{"formula": "ordered Ga0.5Al0.5P", "sg": "P-4m2, no. 115", "case": "-1.6% biaxial strain in the (100) plane", "xc": "r2SCAN+D3(BJ)", "m_h* (harmonic average over directions) [mₑ]": 0.301}
{"formula": "PbSe", "case": "sheet, +1.2% biaxial strain in its plane", "xc": "DFT-r2SCAN", "m_h* (harmonic average over directions) [mₑ]": 0.160, "ΔE vs. the undeformed cell [meV/atom]": 3.095, "mean in-plane 2D stress (positive = tensile) [N/m]": 0.862}
{"formula": "Cd3HgTe6Zn2", "sg": "P3m1, no. 156", "case": "at 1.5 GPa", "xc": "SCAN", "m_h* (harmonic average over directions) [mₑ]": 0.152}
{"formula": "InSc3N4", "sg": "Pmm2", "case": "+3% biaxial strain in the (001) plane, other dimensions held", "xc": "DFT-PBE", "m_h* (harmonic average over directions) [mₑ]": 0.388, "ΔE vs. the undeformed cell [meV/atom]": 24.66, "average in-plane stress (σ_xx + σ_yy)/2 (tensile > 0) [GPa]": 8.849}
{"formula": "AlAsBN", "sg": "Pmc21, no. 26", "xc": "r2SCAN+D3(BJ)", "m_h* (harmonic average over directions) [mₑ]": 0.251}
{"formula": "As2Ga3P", "sg": "P63mc, no. 186", "case": "+0.8% biaxial strain in the (10-10) plane", "xc": "DFT-PBE", "m_h* (harmonic average over directions) [mₑ]": 0.077, "ΔE vs. the undeformed cell [meV/atom]": 1.337, "average in-plane stress (σ_xx + σ_yy)/2 (tensile > 0) [GPa]": 1.158}
{"formula": "NaAgH2O2", "sg": "Pma2", "case": "+1.2% biaxial strain in the (010) plane", "xc": "vdW-DF-cx", "remark": "doubtful", "m_h* (harmonic average over directions) [mₑ]": 2.420}
{"formula": "ordered Sc0.25Al0.75N", "sg": "P-43m, no. 215", "case": "on the lattice of GaAl3N4", "xc": "DFT-r2SCAN", "m_h* (harmonic average over directions) [mₑ]": 1.832}
{"formula": "Li2NbAsO6", "sg": "R3", "xc": "PW91", "remark": "doubtful", "m_h* (harmonic average over directions) [mₑ]": 3.425}
{"formula": "calcite-type GaBO3", "sg": "R-3c", "xc": "mBJ", "remark": "doubtful", "m_h* (harmonic average over directions) [mₑ]": 2.246}
{"formula": "O6SnSr2Zr", "sg": "I4/m, no. 87", "xc": "vdW-DF-cx", "remark": "doubtful", "m_h* (harmonic average over directions) [mₑ]": 2.342}
{"formula": "ordered Sc0.5Al0.5N", "sg": "P4/mmm, no. 123", "case": "-0.8% biaxial strain in the (110) plane", "xc": "DFT-PBEsol", "m_h* (harmonic average over directions) [mₑ]": 0.260, "ΔE vs. the undeformed cell [meV/atom]": 2.023, "average in-plane stress (σ_xx + σ_yy)/2 (tensile > 0) [GPa]": -3.952}
{"formula": "lead scandium tantalum oxide", "sg": "Pmm2, no. 25", "xc": "DFT (LDA)", "remark": "doubtful", "m_h* (harmonic average over directions) [mₑ]": 0.493}
{"formula": "Hf2O9Pb3Zr", "sg": "P-3m1, no. 164", "xc": "DFT-PBE", "remark": "doubtful", "m_h* (harmonic average over directions) [mₑ]": 1.642}
{"formula": "GaInO3 II", "case": "-2% biaxial strain in the (0001) plane", "xc": "mBJ", "m_h* (harmonic average over directions) [mₑ]": 2.124}
{"formula": "thortveitite-type indium digermanate", "case": "at 12 GPa", "xc": "DFT-PBE", "m_h* (harmonic average over directions) [mₑ]": 1.696}
{"formula": "potassium hexabromoselenate(IV)", "sg": "Fm-3m, no. 225", "xc": "DFT-PBE", "remark": "doubtful", "m_h* (harmonic average over directions) [mₑ]": 1.166}
{"formula": "MgZnSi2As4", "sg": "I-4", "case": "-3.6% uniaxial strain along [110]", "xc": "PW91", "m_h* (harmonic average over directions) [mₑ]": 0.208}
{"formula": "ordered Cd0.25Zn0.75O", "sg": "Amm2, no. 38", "xc": "WC", "m_h* (harmonic average over directions) [mₑ]": 0.264, "modulus of rigidity (Hill average) [GPa]": 26.14, "Young's modulus (Voigt–Reuss–Hill average) [GPa]": 73.76, "Poisson's ratio (Hill)": 0.411, "speed of sound (longitudinal, polycrystalline) [km/s]": 5.434}
{"formula": "ordered Ge0.5Si0.5O2", "sg": "Cc, no. 9", "case": "+1.6% biaxial strain in the (001) plane, other dimensions held", "xc": "DFT-PBEsol", "remark": "doubtful", "m_h* (harmonic average over directions) [mₑ]": 3.492}
{"formula": "GeO6Zr2", "sg": "C222, no. 21", "xc": "DFT-PBEsol", "remark": "doubtful", "m_h* (harmonic average over directions) [mₑ]": 3.167}
{"formula": "As2GaK2Na", "sg": "Ibam, no. 72", "case": "-1% biaxial strain in the (001) plane", "xc": "SCAN", "remark": "doubtful", "m_h* (harmonic average over directions) [mₑ]": 0.467}
{"formula": "C6GeSi5", "sg": "P3m1, no. 156", "case": "on the lattice of SnSi5C6", "xc": "SCAN", "m_h* (harmonic average over directions) [mₑ]": 0.551}
{"formula": "F4HgRb2", "sg": "I4/mmm, no. 139", "case": "at 2 GPa", "xc": "LAK", "m_h* (harmonic average over directions) [mₑ]": 0.836}
{"formula": "ZnSiN2", "sg": "P3m1", "xc": "SCAN", "m_h* (harmonic average over directions) [mₑ]": 0.670}
{"formula": "tetragonal lanthanum oxide chloride", "sg": "P4/nmm, no. 129", "case": "+1.5% biaxial strain in the (100) plane", "xc": "LAK", "remark": "doubtful", "m_h* (harmonic average over directions) [mₑ]": 1.460}
{"formula": "Li2W2O7", "sg": "P-1", "case": "+2% biaxial strain in the (001) plane, other dimensions held", "xc": "optB88-vdW", "remark": "doubtful", "m_h* (harmonic average over directions) [mₑ]": 5.158}
{"formula": "dirubidium trisulfide", "sg": "Cmc21, no. 36", "case": "-1% biaxial strain in the (100) plane", "xc": "DFT-PBE", "m_h* (harmonic average over directions) [mₑ]": 3.362, "ΔE vs. the undeformed cell [meV/atom]": 0.465, "average in-plane stress (σ_xx + σ_yy)/2 (tensile > 0) [GPa]": -0.228}
{"formula": "ordered Ge0.25Si0.75O2", "sg": "Immm, no. 71", "case": "+3% biaxial strain in the (010) plane", "xc": "DFT-r2SCAN", "m_h* (harmonic average over directions) [mₑ]": 1.301, "ΔE vs. the undeformed cell [meV/atom]": 33.83, "average in-plane stress (σ_xx + σ_yy)/2 (tensile > 0) [GPa]": 20.82}
{"formula": "BaSrTiSnO6", "sg": "I-4", "xc": "DFT-PBE", "remark": "doubtful", "m_h* (harmonic average over directions) [mₑ]": 1.219}
{"formula": "GaAl7P8", "sg": "R3m", "xc": "DFT-PBEsol", "m_h* (harmonic average over directions) [mₑ]": 0.362}
{"formula": "ordered W0.75Mo0.25Se1.25Te0.75", "sg": "P3m1, no. 156", "case": "+1.5% shear strain between [11-20] and [0001]", "xc": "GLLB-SC", "remark": "doubtful", "m_h* (harmonic average over directions) [mₑ]": 0.759}